Calculated properties

crystal  space group  method  bulk modulus [GPa]
Ca₂ZnCdSi₂  C2/m  PET-MAD-S 1.6 (machine-learned potential)  54